compound  system  theory  remark  result
O_i near the a-Al2O3/a-InGa3Zn2O8 interface  0.2 Å into the amorphous Al2O3 from interface 1, bonded to 1 Ga + 1 O at charge +1, bonded to 2 Ga + 1 Zn at charge -2, Fermi level at the VBM of amorphous InGa3Zn2O8, against O2 molecules  HSE06  one site in one model; not checked against measurements  formation energy (charge +1) -1.07 eV; formation energy (charge 0) 0.68 eV
atomic Si adsorbed on Si-terminated IrSi(011) (axes b < a < c) precovered with 7.6 Si per nm²  surface cell area 1.57 nm²  rev-vdW-DF2  this method missed its lab check on clean surfaces  formation energy (against SiH4(g) and H2(g)) -0.43 eV; change in adsorption energy from the clean surface (positive if weaker) 0.30 eV
interstitial C defect in the near-interface region of an Al2O3/4H-SiC(0001) stack  0.6 Å into the amorphous Al2O3 from interface 2, the C face, (000-1), of 4H-SiC against Al2O3, bonded to 1 C + 1 O at charge +2, bonded to 1 Al + 1 C + 1 O at charge -4, Fermi level at the VBM of 4H-SiC, against graphite  HSE06  one site in one model; includes a wider rearrangement of the stack; not converged with the cell's size; not checked against measurements  formation energy (charge -2) 4.05 eV; formation energy (charge -3) 6.18 eV; formation energy (charge -4) 7.67 eV
Cl_O defect in a-Ga-Zn-O (Ga/Zn = 5/1)  averaged over sites, E_F = CBM, ½Cl2 and ½O2 references  r2SCAN  a learned potential made the glass; not checked against measurements  formation energy (charge +1) 2.84 eV; formation energy (charge -1) 3.28 eV
Ni(iPr-amd) adsorbed on Ni/Si-terminated NiSi(010) (axes b < a < c)  iPr-amd: N,N'-diisopropylacetamidinate  r2SCAN+rVV10//rev-vdW-DF2  the same calculation in rev-vdW-DF2 missed its lab check  formation energy (against Ni(s), CH4(g), NH3(g) and H2(g)) 4.71 eV
Zr on Si's site near the interface of Hf0.5Zr0.5O2/SiO2 on Si(001)  0.8 Å into the amorphous SiO2 from interface 3, the second interface of SiO2 with Hf0.5Zr0.5O2, at a site bonded to 4 O, Fermi level at the VBM of Si, against hcp Zr and Si  HSE06  one site in one model; a hybrid's energy for a metal is a doubtful reference; not checked against measurements  formation energy (charge 0) -0.30 eV
interstitial O near the interface of Al2O3 on Al0.25Ga0.75N(0001)  5.9 Å into the Al0.25Ga0.75N from interface 1, the Ga face, (0001), of Al0.25Ga0.75N against Al2O3, bonded to 1 Al + 3 Ga at charge +2, bonded to 1 Al + 2 Ga at charge -2, Fermi level at the VBM of Al0.25Ga0.75N, against O2 molecules  r2SCAN  one site in one model; not checked against measurements  formation energy (charge 0) 1.28 eV; formation energy (charge -1) 4.02 eV
an O vacancy near the interface of HfO2/SiO2 on Si(001)  0.8 Å into the amorphous SiO2 from interface 3, the second interface of SiO2 with HfO2, at a site bonded to 2 Hf + 1 Si, Fermi level at the VBM of Si, against O2 molecules  r2SCAN  one site in one model; not checked against measurements  formation energy (charge +1) 6.53 eV
a Ge vacancy near the interface of HfO2 on Ge(001)  3.2 Å into the Ge from interface 1, the upper (001) face of Ge against HfO2, at a site bonded to 4 Ge, Fermi level at the VBM of Ge, against Ge  r2SCAN  one site in one model; includes a wider rearrangement of the stack; not converged with the cell's size; not checked against measurements  formation energy (charge -1) 1.29 eV; formation energy (charge -2) 2.10 eV
SiH3 adsorbed on Ni-terminated δ-Ni2Si(100) (axes b < a < c) precovered with 7.6 CH3 per nm²  surface cell area 1.05 nm²  r2SCAN+rVV10//rev-vdW-DF2  the same calculation in rev-vdW-DF2 missed its lab check on clean surfaces; the search may have missed a lower arrangement of the layer  formation energy (against SiH4(g) and H2(g)) -0.42 eV; change in adsorption energy from the clean surface (positive if weaker) 1.78 eV
interstitial H near the interface of Si3N4 on the polar faces of Al0.25Ga0.75N  0.1 Å into the amorphous Si3N4 from interface 2, the N face, (000-1), of Al0.25Ga0.75N against Si3N4, bonded to 1 N at charge +1, bonded to 1 Si at charge -1, Fermi level at the VBM of Al0.25Ga0.75N, against H2 molecules  HSE06  one site in one model; the H stays a proton, with its electrons on the stack's own atoms; not checked against measurements  formation energy (charge 0) 0.25 eV
CF3CO/Rh(100)  -  optB88-vdW//rev-vdW-DF2  the same calculation in rev-vdW-DF2 missed its lab check  formation energy (against H2O(g), CH4(g), HF(g) and H2(g)) 3.02 eV
H adatom on Ru(0001) with a preadsorbed methylcyclopentadienyl coverage of 1.9 nm⁻²  surface cell area 1.59 nm²  rev-vdW-DF2  this method missed its lab check on clean surfaces  formation energy (against H2(g)) -0.67 eV
O vacancy close to the GaAs(110)/HfO2 interface  4.2 Å into the amorphous HfO2 from interface 1, the upper (110) face of GaAs against HfO2, at a site bonded to 4 Hf, Fermi level at the VBM of GaAs, against O2 molecules  HISS  one site in one model; not checked against measurements  formation energy (charge -2) 10.27 eV
Hf(NH)F2 adsorbed on the Hf/N-terminated HfN(100) surface  -  optB88-vdW//rev-vdW-DF2  the same calculation in rev-vdW-DF2 missed its lab check  formation energy (against Hf(s), HF(g), NH3(g) and H2(g)) -6.16 eV
carbon adatom on the (110) face of CoAl with both aluminum and cobalt in the terminating layer  -  rev-vdW-DF2  this method missed its lab check  formation energy (against CH4(g) and H2(g)) 1.47 eV